According to transition-state theory on ωB97M-V//r²SCAN+rVV10, the reaction O-H* + GaCl3 → O-GaCl2* + HCl at a full inhibitor layer of (dimethylamino)trimethylsilane (bound by SiMe3(NMe2) + H* → SiC3H9* + C2H7N; 2.8 per nm²), less one molecule per cell, on amorphous SiO2 with 4.1 OH per nm² (1.45 nm² cell, gas at 10 Pa) (remark: not checked against measurements; one patch of a glass that a learned potential made; the slab has a lower form; with estimated vibrations) has an Ea(from adsorbed state, 250 °C) in the Arrhenius rate law of 0.91 eV, a lg(k/s⁻¹) for the reaction starting from the adsorbed state, 250 °C of 4.4, a log10 kr (reverse reaction, kr in s⁻¹) at 250 °C of 8.7, an Arrhenius activation energy for product desorption into the gas phase at 250 °C of 0.33 eV, a decadic logarithm of the rate constant for release of the gaseous product from the surface in s⁻¹ at 250 °C of 12.4 and a log10 of the reactive sticking probability at 250 °C of -2.6.

At the transition-state theory on r²SCAN+rVV10 level, the reaction [C4H9S]* + MoO2Cl2 → Cl* + [C4H9S]MoO2Cl at a full inhibitor layer of butanethiol (bound by BuSH + F* → C4H9S* + HF; 4.2 per nm²) on amorphous HfO2 with 6.7 F per nm² (1.19 nm² cell, gas at 10 Pa) (remark: not checked against measurements; an unconfirmed saddle; one patch of a glass that a learned potential made; the slab has a lower form; with estimated vibrations) shows an Ea(from adsorbed state, 400 °C) in the Arrhenius rate law of 0.36 eV, a log10(A / s⁻¹) for the reaction from the adsorbed state at 400 °C of 13.2, a lg(k/s⁻¹) for the reaction starting from the adsorbed state, 400 °C of 10.6, a log10 kr (reverse reaction, kr in s⁻¹) at 400 °C of 11.5 and a log10 of the reactive sticking probability at 400 °C of -1.0.

According to transition-state theory on rev-vdW-DF2//r²SCAN+rVV10, the reaction Ru(tmm)(CO)3 → C7H5O3Ru* + H* (by C-H scission; Ru(tmm)(CO)3 = tricarbonyl(trimethylenemethane)ruthenium) at a full inhibitor layer of 1,3-diisopropylimidazol-2-ylidene (bound by IiPr → C9H15N2* + ½ H2; 1.9 per nm²) on bare Ru(0001) surface (1.57 nm² supercell, gas pressure 10 Pa) (remark: not checked against measurements; the inhibitors move aside, over an unknown barrier; with estimated vibrations) has an Ea(from adsorbed state, 250 °C) in the Arrhenius rate law of 0.90 eV, a lg(k/s⁻¹) for the reaction starting from the adsorbed state, 250 °C of 3.8, a log10 kr (reverse reaction, kr in s⁻¹) at 250 °C of 6.6 and a log10 of the reactive sticking probability at 250 °C of -11.2.

At the transition-state theory on rev-vdW-DF2//r²SCAN+rVV10 level, the reaction [C6H5N]H* + AlH3(NMe3) → [C6H5N]AlH2(NMe3)* + H2 (AlH3(NMe3) = trihydrido(trimethylamine)aluminium) at a full inhibitor layer of aniline (bound by aniline → C6H6N* + ½ H2; 4.5 per nm²) on bare TiN(100) surface (1.78 nm² supercell, gas pressure 10 Pa) (remark: not checked against measurements; its electronic state is in doubt; with estimated vibrations) shows an Ea(from adsorbed state, 250 °C) in the Arrhenius rate law of 2.25 eV and a lg(k/s⁻¹) for the reaction starting from the adsorbed state, 250 °C of -9.2.

According to transition-state theory on optB88-vdW//r²SCAN+rVV10, the reaction C6H5* + H2O → C6H6 + OH* at a full inhibitor layer of C6H6 (bound by C6H6 → C6H5* + ½ H2; 2.7 per nm²) on bare W(110) surface (1.48 nm² supercell, gas pressure 10 Pa) (remark: r2SCAN+rVV10 missed its lab check on layers' densities and losses; includes a rearrangement of the surface) has an Ea(from adsorbed state, 250 °C) in the Arrhenius rate law of 0.02 eV and a lg(k/s⁻¹) for the reaction starting from the adsorbed state, 250 °C of 12.6.

According to transition-state theory on optB88-vdW//r²SCAN+rVV10, the reaction C3H9Si* + H2 → C3H10Si + H* at a full inhibitor layer of (diethylamino)trimethylsilane (bound by SiMe3(NEt2) → C4H10N* + SiC3H9*; 1.3 per nm²) on bare Mo(110) surface (1.54 nm² supercell, gas pressure 10 Pa) (remark: r2SCAN+rVV10 missed its lab check on layers' densities and losses; a barrierless path may exist; a lower path may exist; the saddle may be that of another motion) has an Ea(from adsorbed state, 250 °C) in the Arrhenius rate law of 0.69 eV, a lg(k/s⁻¹) for the reaction starting from the adsorbed state, 250 °C of 6.5 and a log10 of the reactive sticking probability at 250 °C of -8.4.

According to transition-state theory on rev-vdW-DF2//r²SCAN+rVV10, the reaction Ru(tmm)(CO)3 → Ru(tmm)(CO)2* + CO (Ru(tmm)(CO)3 = tricarbonyl(trimethylenemethane)ruthenium) on hydroxylated rutile SnO2(110), with 4.7 terminal OH and 4.7 bridging OH per nm² (1.29 nm² cell, gas at 10 Pa) (remark: this method missed its lab check on sticking probabilities; sensitive to the slab's thickness; with estimated vibrations) has an Ea(from adsorbed state, 250 °C) in the Arrhenius rate law of 1.60 eV, a lg(k/s⁻¹) for the reaction starting from the adsorbed state, 250 °C of -2.1, a log10 kr (reverse reaction, kr in s⁻¹) at 250 °C of 8.3 and a log10 of the reactive sticking probability at 250 °C of -15.9.

At the transition-state theory on ωB97M-V//r²SCAN+rVV10 level, the reaction N-H* + Ru(EtCp)2 → N-Ru(EtCp)* + EtCpH (Ru(EtCp)2 = bis(ethylcyclopentadienyl)ruthenium) at a full inhibitor layer of pinacolborane (bound by HBpin + H* → BC6H12O2* + H2; 1.7 per nm²) on amorphous Si3N4 with 4.3 NH2 and 4.3 NH per nm² (1.16 nm² cell, gas at 10 Pa) (remark: not checked against measurements; its edge-sharing tetrahedra may be unusually reactive; one patch of a glass that a learned potential made; the slab has a lower form; with estimated vibrations) shows an Ea(from adsorbed state, 250 °C) in the Arrhenius rate law of 2.89 eV, a lg(k/s⁻¹) for the reaction starting from the adsorbed state, 250 °C of -14.9, a log10 kr (reverse reaction, kr in s⁻¹) at 250 °C of 8.2, an Arrhenius activation energy for product desorption into the gas phase at 250 °C of 1.03 eV, a decadic logarithm of the rate constant for release of the gaseous product from the surface in s⁻¹ at 250 °C of 8.5 and a log10 of the reactive sticking probability at 250 °C of -25.7.

At the transition-state theory on r²SCAN+rVV10 level, the reaction Si-H* + Hf(OiPr)4 → Si-OiPr* + HfH(OiPr)3 (Hf(OiPr)4 = tetraisopropoxohafnium) on Si(100)-(2×1):H with one H per dimer atom (2.36 nm² supercell, gas pressure 10 Pa) (remark: this method missed its lab check on sticking probabilities) shows an Ea(from adsorbed state, 250 °C) in the Arrhenius rate law of 0.92 eV, a log10(A / s⁻¹) for the reaction from the adsorbed state at 250 °C of 11.9, a lg(k/s⁻¹) for the reaction starting from the adsorbed state, 250 °C of 3.0, a log10 kr (reverse reaction, kr in s⁻¹) at 250 °C of 6.9 and a log10 of the reactive sticking probability at 250 °C of -10.1.

According to transition-state theory on optB88-vdW//r²SCAN+rVV10, the reaction [C6H6N]H* + Hf(NMe2)4 → [C6H6N]Hf(NMe2)3* + HNMe2 (Hf(NMe2)4 = tetrakis(dimethylamido)hafnium) at a full inhibitor layer of aniline (bound by aniline → aniline*; 0.9 per nm²) on amorphous Al2O3 with 7.2 F per nm² (1.11 nm² cell, gas at 10 Pa) (remark: not checked against measurements; an unconfirmed saddle; one patch of a glass that a learned potential made; the slab has a lower form; with estimated vibrations) has an Ea(from adsorbed state, 250 °C) in the Arrhenius rate law of 0.53 eV, a lg(k/s⁻¹) for the reaction starting from the adsorbed state, 250 °C of 8.0, a log10 kr (reverse reaction, kr in s⁻¹) at 250 °C of 7.6 and a log10 of the reactive sticking probability at 250 °C of 0.0.

According to transition-state theory on HSE06-D3(BJ)//r²SCAN+rVV10, the reaction Ge-H* + MoF6 → Ge-F* + MoHF5 on Ge(100)-(2×1), with one H on each dimer atom (1.28 nm² cell, gas at 10 Pa) (remark: r2SCAN+rVV10 missed its lab check on sticking probabilities; a higher saddle may lie on the way; an electron probably moves on adsorption; its electronic state is in doubt; the path was followed in a higher electronic state) has an Ea(from adsorbed state, 250 °C) in the Arrhenius rate law of 1.01 eV and a lg(k/s⁻¹) for the reaction starting from the adsorbed state, 250 °C of 1.3.

At the transition-state theory on r²SCAN+rVV10 level, the reaction [C6H5N]H* + MoCl5 → [C6H5N]MoCl4* + HCl at a full inhibitor layer of aniline (bound by aniline + OH* → C6H6N* + H2O; 4.9 per nm²) on (0001) facet of wurtzite-type ZnO bearing 5.6 bridging hydroxyl (OH) groups per square nanometer (1.44 nm² supercell, gas pressure 10 Pa) (remark: not checked against measurements; from a constrained structure, not a true saddle; the adsorbed precursor is ionized, so this holds only at about one per cell; the polar slab has an unscreened field; with estimated vibrations) shows an Ea(from adsorbed state, 400 °C) in the Arrhenius rate law of 4.13 eV, a log10(A / s⁻¹) for the reaction from the adsorbed state at 400 °C of 12.0 and a lg(k/s⁻¹) for the reaction starting from the adsorbed state, 400 °C of -18.9.

According to transition-state theory on optB88-vdW//r²SCAN+rVV10, the reaction Ru(EtCp)2 → C14H17Ru* + H* (by C-H scission; Ru(EtCp)2 = bis(ethylcyclopentadienyl)ruthenium) at a full inhibitor layer of (dimethylamino)trimethylsilane (bound by SiMe3(NMe2) + H* → SiC3H9* + C2H7N; 2.7 per nm²), less one molecule per cell, on a-MoO3 with 4.1 OH/nm² (Mo native oxide model) (1.46 nm² supercell, gas pressure 10 Pa) (remark: not checked against measurements; a lower path may exist; a surface atom is drawn up, over an unknown barrier; from a constrained structure, not a true saddle; one patch of a glass that a learned potential made; with estimated vibrations) has an Ea(from adsorbed state, 250 °C) in the Arrhenius rate law of 1.35 eV, a lg(k/s⁻¹) for the reaction starting from the adsorbed state, 250 °C of 0.5, a log10 kr (reverse reaction, kr in s⁻¹) at 250 °C of 10.9 and a log10 of the forward turnover frequency in s⁻¹ at 250 °C, neglecting the reverse reaction of -0.2.

According to transition-state theory on r²SCAN+rVV10, the reaction [C3H2N2]H* + HfCl4 → [C3H2N2]HfCl3* + HCl at a full inhibitor layer of imidazole (bound by imidazole → C3H3N2* + ½ H2; 6.1 per nm²) on bare Cu(111) (1.48 nm² cell, gas at 10 Pa) (remark: not checked against measurements; with estimated vibrations) has an Ea(from adsorbed state, 250 °C) in the Arrhenius rate law of 2.22 eV, a log10(A / s⁻¹) for the reaction from the adsorbed state at 250 °C of 12.7, a lg(k/s⁻¹) for the reaction starting from the adsorbed state, 250 °C of -8.7 and a log10 of the reactive sticking probability at 250 °C of -21.8.

According to transition-state theory on r²SCAN+rVV10, the reaction [C4H9S]* + MoCl5 → Cl* + [C4H9S]MoCl4 at a full inhibitor layer of butanethiol (bound by BuSH → C4H9S* + ½ H2; 6.5 per nm²) on bare NiAl(110) surface (0.92 nm² supercell, gas pressure 10 Pa) (remark: not checked against measurements; an inhibitor lifts off the surface, over an unknown barrier; from a constrained structure, not a true saddle; includes a rearrangement of the surface; the adsorbed precursor is ionized, so this holds only at about one per cell; the top is only an upper limit; the top may be a constrained point on the way into the layer; with estimated vibrations) has an Ea(from adsorbed state, 400 °C) in the Arrhenius rate law of 2.41 eV, a log10(A / s⁻¹) for the reaction from the adsorbed state at 400 °C of 12.6 and a lg(k/s⁻¹) for the reaction starting from the adsorbed state, 400 °C of -5.4.

At the transition-state theory on r²SCAN+rVV10 level, the reaction O-H* + MoO2Cl2 → O-MoO2Cl* + HCl at a full inhibitor layer of aniline (bound by aniline + OH* → C6H6N* + H2O; 3.6 per nm²) on wurtzite-type CoO(0001) surface with a bridging OH coverage of 5.7 nm⁻² (model of the native oxide of Co) (1.40 nm² supercell, gas pressure 10 Pa) (remark: not checked against measurements; with estimated vibrations) shows an Ea(from adsorbed state, 400 °C) in the Arrhenius rate law of 0.76 eV, a log10(A / s⁻¹) for the reaction from the adsorbed state at 400 °C of 13.2, a lg(k/s⁻¹) for the reaction starting from the adsorbed state, 400 °C of 7.5, a log10 kr (reverse reaction, kr in s⁻¹) at 400 °C of 9.9, an Arrhenius activation energy for product desorption into the gas phase at 400 °C of 0.43 eV and a log₁₀ of the Arrhenius prefactor for desorption of the gaseous reaction product, in s⁻¹, at 400 °C of 15.6.

According to transition-state theory on rev-vdW-DF2//r²SCAN+rVV10, the reaction RuCpEt(CO)2 → Ru(C5H5)(CO)2* + Et* (RuCpEt(CO)2 = dicarbonyl(cyclopentadienyl)(ethyl)ruthenium) on clean distorted cubic-phase TaN(100) (1.54 nm² supercell, gas pressure 10 Pa) (remark: this method missed its lab check on sticking probabilities; a structure isn't fully relaxed; its electronic state is in doubt; the ideal slab's distortion is peculiar to this cell) has an Ea(from adsorbed state, 250 °C) in the Arrhenius rate law of 0.56 eV, a lg(k/s⁻¹) for the reaction starting from the adsorbed state, 250 °C of 7.8, a log10 kr (reverse reaction, kr in s⁻¹) at 250 °C of -2.2 and a log10 of the reactive sticking probability at 250 °C of 0.0.

According to transition-state theory on r²SCAN+rVV10, the reaction Ru(EtCp)2 → C14H17Ru* + H* (by C-H scission; Ru(EtCp)2 = bis(ethylcyclopentadienyl)ruthenium) at a full inhibitor layer of acetylacetone (enol) (bound by Hacac + OH* → C5H7O2* + H2O; 2.5 per nm²), less one molecule per cell, on OH-terminated disordered RuO2 layer on Ru(0001) at 3.8 OH/nm², modelling native ruthenium oxide (1.57 nm² supercell, gas pressure 10 Pa) (remark: not checked against measurements; one patch of a glass that a learned potential made; with estimated vibrations) has an Ea(from adsorbed state, 250 °C) in the Arrhenius rate law of 1.78 eV, a log10(A / s⁻¹) for the reaction from the adsorbed state at 250 °C of 13.5, a lg(k/s⁻¹) for the reaction starting from the adsorbed state, 250 °C of -3.6, a log10 kr (reverse reaction, kr in s⁻¹) at 250 °C of 3.7 and a log10 of the forward turnover frequency in s⁻¹ at 250 °C, neglecting the reverse reaction of -6.3.